First-principles data

Ca3AsBr3 (Pm-3m, no. 221)
functional: r²SCAN+rVV10
formation enthalpy: -2.05 eV/atom

Ag2CrF5 (Immm, no. 71)
functional: r²SCAN+U
formation enthalpy: -2.15 eV/atom

K2UTe3 (C2/m, no. 12)
functional: r²SCAN+rVV10
formation enthalpy: -1.23 eV/atom

NH4BeF3 (P21/c, no. 14)
functional: r²SCAN+rVV10
formation enthalpy: -1.84 eV/atom

Cu2HfTe3 (C2/m)
functional: r2SCAN
formation enthalpy: -0.56 eV/atom

LiNi2P2 (I4/mmm, no. 139)
functional: r2SCAN
formation enthalpy: -0.65 eV/atom

MgZrN2 (R-3m, no. 166)
functional: r2SCAN
formation enthalpy: -1.60 eV/atom

BaFeTeO6 (P312)
functional: r²SCAN+U
formation enthalpy: -1.82 eV/atom

BiInS3 (Ama2, no. 40)
functional: r²SCAN+rVV10
formation enthalpy: -0.55 eV/atom

RbSr(CO3)F (P-6m2, no. 187)
functional: r2SCAN
formation enthalpy: -2.60 eV/atom

D019 Mg3Sn
functional: r2SCAN
formation enthalpy: -0.11 eV/atom

NaTl2MoF6 (Fm-3m)
functional: r²SCAN+U
formation enthalpy: -2.56 eV/atom

zinc-blende MgSe
functional: r²SCAN+rVV10
formation enthalpy: -1.45 eV/atom
experimental value: MgSe (NaCl type (B1), Fm-3m): formation enthalpy = -272 kJ/mol (298 K)

Pb4IF7 (Cmcm, no. 63)
functional: r2SCAN
formation enthalpy: -2.34 eV/atom

Na8Cu5O10 (Cm, no. 8)
functional: r2SCAN
formation enthalpy: -1.23 eV/atom

BaNd2ZnS5 (I4/mcm, no. 140)
functional: r2SCAN
formation enthalpy: -2.10 eV/atom

MnPd3O6 (Cmmm)
functional: r²SCAN+U
formation enthalpy: -0.97 eV/atom

Bi3NbO7 (C2221, no. 20)
functional: r2SCAN
formation enthalpy: -1.83 eV/atom

Ni6O7 (P-1, no. 2)
functional: r²SCAN+U
formation enthalpy: -1.10 eV/atom

RhSeF (P3m1, no. 156)
functional: r²SCAN+rVV10
formation enthalpy: -1.14 eV/atom

KSmP2S6 (P21, no. 4)
functional: r2SCAN
formation enthalpy: -1.15 eV/atom

BaAuSF (Cmme, no. 67)
functional: r2SCAN
formation enthalpy: -2.28 eV/atom

LaNbO3(TeO3) (P-1, no. 2)
functional: r2SCAN
formation enthalpy: -2.65 eV/atom

KGdS2 (R-3m, no. 166)
functional: r²SCAN+rVV10
formation enthalpy: -2.16 eV/atom

beta-NaGaO2
functional: r2SCAN
formation enthalpy: -2.06 eV/atom

Ba2AgF6 (Cmce, no. 64)
functional: r2SCAN
formation enthalpy: -3.22 eV/atom

K3ScSi2O7 (P63/mmc)
functional: r2SCAN
formation enthalpy: -2.92 eV/atom

Hg3SeS2 (Cmc21, no. 36)
functional: r²SCAN+rVV10
formation enthalpy: -0.21 eV/atom

cordierite (Mg2Al4Si5O18)
functional: r2SCAN
formation enthalpy: -3.14 eV/atom
experimental value: formation enthalpy = -9161.5 kJ/mol (cordierite, 298.15 K)

Sc(TeO3)F (Pnna, no. 52)
functional: r2SCAN
formation enthalpy: -2.60 eV/atom

Ge2TeSe (Pmc21)
functional: r²SCAN+rVV10
formation enthalpy: -0.09 eV/atom

BaCu4VO(PO4)4 (P4212, no. 90)
functional: r²SCAN+U
formation enthalpy: -2.19 eV/atom